Relaxed structures from a DFT study of S on P's site at the P core of the 90° Shockley partial in InP (F-43m)

They can include metastable forms and reference structures, such as a clean host or a free molecule. Learned potentials proposed many of the starting structures, and made any amorphous part.

The defect in the dipole's cell (In288P287S, charge -1), relaxed in r2SCAN:
576
Lattice="20.4103 -20.5032 0.021 22.9027 20.5032 -0.0398 0 0 16.707" pbc="T T T"
P 11.417 -10.684 0.024
P 18.678 -10.68 0.006
In 21.094 -9.824 0.005
P 21.145 -7.263 0.007
P 28.314 -7.258 0.005
In 8.951 -6.371 0.015
In 23.557 -6.396 0.008
In 30.717 -6.424 0.013
P 8.848 -3.815 0.013
P 23.71 -3.836 0.009
In 3.961 -2.978 0.003
In 18.928 -2.989 0.003
In 26.124 -2.957 0.016
P 19.353 -0.453 -0.002
In 1.103 0.426 0.003
In 8.18 0.406 0.034
In 21.757 0.44 -0.008
P 36.872 2.915 0.005
P 22.07 2.989 0
P 29.412 2.956 0.001
In 17.373 3.899 0
In 24.491 3.863 0.01
P 17.438 6.443 0.001
P 24.599 6.42 0.003
In 34.303 7.229 0.002
In 19.83 7.28 -0.003
In 27.024 7.26 0.018
P 12.644 9.794 -0.015
P 19.842 9.831 -0.008
P 27.054 9.824 -0.003
In 15.057 10.572 -0.013
In 22.237 10.694 -0.013
In 29.477 10.675 0.011
P 15.049 13.113 -0.021
P 29.441 13.24 -0.017
P 22.184 13.252 -0.029
In 24.588 14.108 -0.026
P 30.804 -3.864 0.053
P 3.529 -0.44 0.068
P 31.897 6.297 0.059
In 33.211 -3.06 0.158
In 14.533 0.595 0.202
In 31.915 3.688 0.187
P 33.938 -0.633 0.781
In 12.046 0.597 1.467
P 35.987 -0.676 1.683
P 12.75 -3.722 1.928
In 12.672 -6.302 2.029
In 36.576 -3.152 2.021
In 25.381 0.441 2.016
In 40.824 0.441 2.041
P 11.42 3.041 2.015
In 6.755 3.902 2.031
In 13.783 3.943 2.049
In 9.067 7.292 2.031
P 20.827 16.642 2.042
In 23.216 17.514 2.042
P 22.827 20.059 2.045
P 17.622 -17.512 2.087
In 20.031 -16.651 2.092
P 19.915 -14.096 2.092
P 27.085 -14.053 2.067
In 15.024 -13.28 2.099
In 22.321 -13.24 2.091
P 15.037 -10.696 2.094
P 22.293 -10.683 2.09
P 29.452 -10.668 2.077
In 31.856 -9.876 2.089
In 10.216 -9.772 2.115
In 17.463 -9.83 2.096
In 24.692 -9.817 2.092
P 17.518 -7.262 2.101
P 24.733 -7.264 2.092
P 31.846 -7.331 2.098
P 10.231 -7.183 2.1
In 34.271 -6.681 2.104
In 19.946 -6.407 2.095
In 27.134 -6.413 2.096
P 27.249 -3.863 2.098
P 5.221 -3.818 2.102
P 20.1 -3.846 2.102
In 22.527 -2.97 2.089
In 7.644 -2.915 2.139
In 15.277 -2.931 2.061
P 30.123 -0.512 2.126
P 15.897 -0.443 2.118
P 22.936 -0.428 2.07
In 4.782 0.433 2.13
In 18.269 0.423 2.113
P 4.393 2.98 2.069
P 18.505 2.98 2.087
P 25.715 2.99 2.082
In 35.498 3.688 2.094
In 28.181 3.81 2.11
In 20.899 3.852 2.093
P 35.509 6.296 2.072
P 21.005 6.41 2.086
P 28.249 6.383 2.095
P 13.838 6.477 2.08
In 30.693 7.213 2.138
In 16.244 7.261 2.092
In 23.406 7.278 2.092
P 16.244 9.806 2.101
P 23.438 9.839 2.078
P 30.71 9.802 2.095
In 18.635 10.658 2.081
In 25.849 10.696 2.083
P 18.588 13.212 2.072
P 25.812 13.259 2.065
In 20.973 14.087 2.061
In 28.23 14.124 2.073
S 34.256 -4.149 2.193
In 29.645 -3.025 2.164
P 7.235 -0.376 2.253
P 33.076 2.692 2.29
In 32.563 0.063 2.902
P 12.313 -0.42 3.855
P 39.518 -0.438 4.05
In 37.004 0.404 3.983
In 11.642 -2.887 4.088
In 1.129 0.435 4.146
In 28.824 0.423 4.112
P 14.92 2.972 4.121
P 36.843 2.96 4.149
P 7.874 3.109 4.141
In 39.276 3.826 4.126
In 10.264 3.945 4.113
P 10.257 6.488 4.12
P 22.175 13.234 4.149
In 24.577 14.093 4.149
P 24.434 16.648 4.13
In 19.603 17.53 4.107
P 21.232 -17.516 4.177
In 23.631 -16.653 4.181
P 16.276 -14.112 4.18
P 23.517 -14.097 4.179
In 18.694 -13.252 4.178
In 25.911 -13.231 4.173
P 11.421 -10.688 4.193
P 18.679 -10.691 4.178
P 25.879 -10.676 4.176
In 13.833 -9.774 4.171
In 21.093 -9.833 4.177
In 28.277 -9.823 4.171
P 21.143 -7.275 4.177
P 28.308 -7.278 4.177
P 13.86 -7.187 4.15
In 16.311 -6.369 4.183
In 23.549 -6.402 4.176
In 30.71 -6.438 4.195
In 9.031 -6.241 4.191
P 30.845 -3.919 4.188
P 37.659 -3.899 4.178
P 16.428 -3.805 4.192
P 23.688 -3.848 4.177
P 9.065 -3.634 4.196
In 3.936 -2.99 4.178
In 18.897 -2.969 4.183
In 26.096 -2.985 4.178
P 3.534 -0.447 4.171
P 19.349 -0.437 4.24
P 26.422 -0.439 4.153
In 14.709 0.399 4.195
In 21.778 0.434 4.185
P 29.368 2.944 4.221
P 22.088 2.985 4.174
In 17.31 3.828 4.166
In 24.51 3.851 4.171
P 31.89 6.303 4.238
P 17.409 6.387 4.177
P 24.619 6.417 4.171
In 19.804 7.247 4.173
In 34.305 7.222 4.16
In 12.653 7.298 4.166
In 27.041 7.275 4.175
P 12.641 9.837 4.169
P 19.829 9.804 4.165
P 27.083 9.846 4.164
In 15.048 10.628 4.195
In 22.224 10.676 4.165
In 29.508 10.722 4.172
P 15.018 13.173 4.224
P 29.512 13.307 4.154
In 17.389 14.049 4.158
In 33.075 -2.583 4.323
In 31.892 3.696 4.32
In 8.359 0.591 4.381
P 31.904 -0.498 5.502
In 10.842 0.591 5.653
P 36.032 -0.474 6.145
In 40.799 0.429 6.131
In 29.603 -3.095 6.231
P 29.85 -0.546 6.241
P 11.43 3.041 6.175
In 13.82 3.861 6.223
P 13.834 6.418 6.235
In 9.068 7.29 6.22
P 23.437 9.824 6.249
P 18.589 13.203 6.237
P 25.805 13.24 6.234
In 20.967 14.097 6.229
In 28.22 14.101 6.234
P 20.818 16.655 6.194
In 23.209 17.524 6.209
P 22.837 20.074 6.184
P 17.599 -17.519 6.256
In 20.015 -16.663 6.262
P 19.904 -14.105 6.269
P 27.085 -14.059 6.274
In 22.313 -13.25 6.267
In 15.077 -13.215 6.268
P 22.282 -10.692 6.268
P 29.455 -10.667 6.26
P 15.058 -10.65 6.256
In 10.219 -9.774 6.279
In 17.483 -9.813 6.264
In 24.682 -9.826 6.259
In 31.854 -9.85 6.279
P 17.531 -7.254 6.258
P 24.714 -7.275 6.265
P 31.844 -7.314 6.288
P 10.232 -7.184 6.276
In 19.956 -6.406 6.264
In 27.116 -6.44 6.261
In 34.209 -6.435 6.305
In 12.671 -6.304 6.263
P 20.101 -3.852 6.261
P 27.204 -3.896 6.272
P 34.121 -3.9 6.312
P 5.202 -3.848 6.255
P 12.74 -3.719 6.269
In 22.525 -2.98 6.266
In 36.452 -3.022 6.262
In 7.612 -2.922 6.261
In 15.246 -2.915 6.303
P 6.991 -0.434 6.312
P 22.925 -0.441 6.274
In 4.623 0.426 6.291
In 18.111 0.428 6.314
In 25.33 0.459 6.266
P 4.383 2.985 6.255
P 18.484 2.973 6.258
P 25.69 3.002 6.273
In 20.892 3.835 6.257
In 6.756 3.893 6.256
In 28.137 3.852 6.274
In 35.651 3.86 6.284
P 21.003 6.397 6.257
P 28.235 6.415 6.274
P 35.567 6.421 6.255
In 16.229 7.25 6.263
In 30.675 7.243 6.295
In 23.409 7.262 6.257
P 16.241 9.801 6.276
P 30.706 9.825 6.266
In 18.635 10.651 6.25
In 25.849 10.68 6.25
P 15.65 -0.378 6.419
P 33.239 3.005 6.471
In 33.743 0.511 6.904
P 10.572 -0.436 8.027
In 37.338 0.402 8.141
In 25.896 -13.196 8.347
In 28.281 -9.807 8.346
P 13.894 -7.231 8.329
P 37.687 -3.921 8.308
P 16.482 -3.845 8.35
In 3.962 -2.98 8.349
In 11.269 -2.905 8.259
P 39.734 -0.451 8.268
In 1.109 0.427 8.342
In 21.751 0.438 8.345
P 7.932 2.984 8.321
P 15 3.106 8.335
In 10.292 3.899 8.274
In 17.377 3.898 8.349
In 39.29 3.85 8.323
P 10.255 6.447 8.299
P 17.443 6.442 8.348
In 34.304 7.248 8.348
In 12.655 7.259 8.321
In 19.836 7.279 8.346
P 12.647 9.801 8.327
P 19.845 9.83 8.339
P 27.056 9.828 8.348
In 22.241 10.692 8.335
P 22.185 13.25 8.317
P 29.444 13.242 8.333
In 17.381 14.037 8.316
In 24.589 14.104 8.321
P 24.452 16.66 8.295
In 19.631 17.499 8.295
P 21.219 -17.521 8.351
In 23.615 -16.657 8.359
P 16.283 -14.091 8.36
P 23.513 -14.097 8.356
In 18.702 -13.239 8.36
P 11.417 -10.668 8.377
P 18.678 -10.678 8.358
P 25.878 -10.648 8.351
In 13.843 -9.802 8.353
In 21.093 -9.824 8.356
P 21.138 -7.265 8.359
P 28.31 -7.256 8.354
In 8.954 -6.369 8.367
In 16.335 -6.398 8.352
In 23.548 -6.4 8.356
In 30.709 -6.404 8.368
P 8.851 -3.813 8.365
P 23.686 -3.842 8.361
P 30.786 -3.846 8.365
In 18.928 -2.991 8.358
In 26.094 -2.965 8.355
P 19.349 -0.457 8.352
P 3.533 -0.442 8.412
P 26.481 -0.421 8.356
In 8.183 0.407 8.386
In 28.902 0.496 8.363
P 36.881 2.94 8.351
P 22.072 2.986 8.353
P 29.356 3.013 8.379
In 24.493 3.859 8.362
P 24.604 6.417 8.355
P 31.875 6.373 8.407
In 27.025 7.266 8.365
In 15.034 10.655 8.352
In 29.479 10.676 8.357
P 14.991 13.205 8.367
In 33.2 -3.055 8.532
In 31.849 3.794 8.491
In 14.54 0.594 8.552
P 33.945 -0.604 9.288
In 12.049 0.597 9.816
P 36.026 -0.627 10.098
P 12.751 -3.72 10.283
P 17.63 -17.506 10.437
In 20.038 -16.648 10.444
P 19.916 -14.093 10.445
P 27.083 -14.059 10.419
In 22.322 -13.24 10.444
P 15.037 -10.69 10.447
P 22.289 -10.683 10.443
P 29.449 -10.678 10.429
In 31.859 -9.893 10.432
In 17.464 -9.827 10.449
In 24.688 -9.818 10.442
P 31.847 -7.357 10.434
P 24.724 -7.264 10.443
In 27.125 -6.416 10.438
In 12.673 -6.299 10.384
P 27.226 -3.86 10.442
In 36.516 -3.143 10.421
In 29.622 -3.025 10.446
In 15.278 -2.93 10.416
P 30.005 -0.48 10.418
In 40.86 0.45 10.369
In 25.294 0.456 10.431
P 4.391 2.977 10.421
P 11.422 3.042 10.366
P 18.508 2.977 10.437
In 35.537 3.716 10.434
In 20.902 3.848 10.447
In 6.754 3.897 10.383
In 13.785 3.943 10.399
P 35.506 6.316 10.424
P 21.01 6.406 10.436
P 13.839 6.478 10.429
In 9.065 7.284 10.381
In 16.244 7.267 10.431
In 23.411 7.276 10.444
P 16.243 9.813 10.431
P 23.442 9.837 10.428
In 18.636 10.66 10.425
In 25.853 10.697 10.436
P 18.587 13.212 10.408
P 25.815 13.259 10.415
In 20.972 14.085 10.405
In 28.233 14.122 10.425
P 20.842 16.64 10.378
In 23.228 17.51 10.385
P 22.851 20.056 10.387
In 15.028 -13.271 10.45
In 10.218 -9.764 10.472
P 17.517 -7.26 10.455
P 10.232 -7.177 10.456
In 34.229 -6.53 10.519
In 19.945 -6.408 10.45
P 5.222 -3.82 10.451
P 20.094 -3.848 10.461
In 22.52 -2.974 10.451
In 7.645 -2.916 10.491
P 15.898 -0.443 10.475
P 22.877 -0.428 10.457
In 4.782 0.43 10.479
In 18.271 0.42 10.469
P 25.694 2.999 10.454
In 28.149 3.854 10.483
P 28.235 6.417 10.465
In 30.675 7.247 10.501
P 30.706 9.828 10.455
P 7.236 -0.377 10.604
P 33.023 2.887 10.618
P 34.161 -3.996 10.673
In 32.329 0.415 11
P 12.31 -0.419 12.207
In 37.127 0.428 12.299
In 11.641 -2.886 12.442
P 39.6 -0.437 12.391
P 21.228 -17.519 12.532
In 23.628 -16.661 12.535
P 16.279 -14.105 12.532
P 23.508 -14.106 12.533
In 18.698 -13.248 12.532
In 25.902 -13.249 12.526
P 18.68 -10.687 12.532
P 25.856 -10.698 12.529
In 28.252 -9.869 12.522
In 13.834 -9.773 12.527
In 21.094 -9.831 12.532
P 21.145 -7.272 12.533
P 28.249 -7.329 12.529
P 13.861 -7.187 12.506
In 30.662 -6.588 12.527
In 16.311 -6.369 12.54
In 23.551 -6.401 12.531
In 9.031 -6.239 12.548
P 30.632 -4.068 12.523
P 37.722 -3.918 12.508
P 16.428 -3.805 12.549
P 23.695 -3.846 12.536
In 3.941 -2.992 12.53
In 18.896 -2.97 12.544
In 26.104 -2.982 12.537
P 3.54 -0.449 12.524
P 26.433 -0.434 12.527
In 1.137 0.433 12.496
In 14.706 0.399 12.549
In 28.828 0.423 12.47
P 14.918 2.972 12.474
P 22.081 2.989 12.538
P 36.856 2.968 12.497
P 7.872 3.105 12.494
In 17.31 3.823 12.514
In 39.289 3.838 12.479
In 10.263 3.939 12.465
In 24.501 3.863 12.542
P 17.41 6.381 12.515
P 24.614 6.426 12.535
P 10.255 6.481 12.472
In 19.805 7.243 12.52
In 34.31 7.228 12.524
In 12.653 7.288 12.518
P 12.641 9.826 12.518
P 19.833 9.799 12.507
P 27.079 9.858 12.528
In 15.053 10.605 12.532
In 22.227 10.674 12.514
In 29.506 10.727 12.54
P 22.18 13.232 12.493
P 29.51 13.311 12.513
In 17.402 14.034 12.505
In 24.581 14.093 12.5
P 24.44 16.648 12.48
In 19.65 17.526 12.456
P 11.422 -10.685 12.551
P 9.062 -3.632 12.551
P 19.333 -0.435 12.61
In 21.756 0.439 12.576
P 29.354 2.949 12.577
P 31.879 6.349 12.607
In 27.034 7.289 12.551
P 15.035 13.142 12.554
In 8.354 0.587 12.735
In 31.853 3.767 12.711
In 32.93 -3.133 12.762
P 32.252 -0.655 13.456
In 10.839 0.588 14.008
P 30.203 -0.629 14.363
P 36.169 -0.507 14.424
In 40.83 0.433 14.49
P 11.427 3.037 14.53
P 20.845 16.648 14.549
P 22.859 20.072 14.542
P 17.599 -17.519 14.613
In 20.016 -16.663 14.618
P 19.904 -14.104 14.623
P 27.081 -14.066 14.628
In 22.312 -13.25 14.622
In 15.07 -13.23 14.623
P 15.055 -10.661 14.611
P 22.281 -10.691 14.623
P 29.45 -10.68 14.613
In 31.855 -9.881 14.634
In 10.217 -9.777 14.639
In 17.481 -9.818 14.619
In 24.68 -9.825 14.615
P 17.533 -7.258 14.613
P 24.715 -7.272 14.622
P 31.844 -7.342 14.639
P 10.23 -7.187 14.632
In 19.958 -6.405 14.621
In 27.119 -6.441 14.624
In 12.67 -6.306 14.618
P 20.111 -3.85 14.618
P 27.214 -3.889 14.636
P 5.199 -3.846 14.613
P 12.736 -3.72 14.624
In 29.617 -3.125 14.622
In 22.537 -2.976 14.628
In 36.518 -3.049 14.563
In 7.61 -2.922 14.617
P 22.954 -0.437 14.641
P 4.38 2.982 14.61
P 18.477 2.977 14.614
P 25.694 3.003 14.636
In 20.883 3.842 14.617
In 28.143 3.841 14.648
In 35.642 3.825 14.637
In 6.754 3.887 14.611
In 13.817 3.857 14.578
P 13.831 6.414 14.591
P 20.996 6.403 14.614
P 28.237 6.406 14.639
P 35.559 6.391 14.612
In 16.234 7.223 14.607
In 9.065 7.277 14.574
In 23.4 7.27 14.617
P 16.255 9.768 14.607
P 23.432 9.83 14.606
P 30.705 9.82 14.633
In 18.643 10.633 14.598
In 25.844 10.686 14.613
P 18.611 13.183 14.577
P 25.801 13.246 14.592
In 20.984 14.09 14.578
In 28.218 14.104 14.593
In 23.229 17.523 14.567
In 34.238 -6.553 14.651
P 34.212 -4.015 14.743
In 15.242 -2.916 14.659
P 6.987 -0.434 14.669
In 4.618 0.423 14.65
In 18.097 0.432 14.678
In 25.37 0.456 14.651
In 30.676 7.237 14.69
P 15.639 -0.377 14.777
P 33.228 2.919 14.791
In 33.882 0.437 15.096
P 10.569 -0.438 16.384
In 37.359 0.383 16.492
P 37.715 -3.957 16.629
In 11.267 -2.906 16.614
P 39.752 -0.46 16.618
In 10.29 3.895 16.63
In 19.653 17.491 16.643
P 21.217 -17.521 16.709
In 23.614 -16.657 16.714
P 16.279 -14.101 16.715
P 23.513 -14.098 16.711
In 18.698 -13.243 16.714
In 25.896 -13.197 16.7
P 25.878 -10.649 16.705
In 13.841 -9.81 16.707
In 28.282 -9.81 16.698
P 13.893 -7.237 16.682
In 16.334 -6.4 16.706
P 16.482 -3.846 16.702
P 26.668 -0.433 16.658
In 29.186 0.407 16.667
P 7.93 2.982 16.677
P 14.997 3.107 16.691
In 39.279 3.84 16.678
P 10.251 6.443 16.656
In 12.651 7.251 16.679
In 17.42 14.002 16.661
P 24.451 16.663 16.662
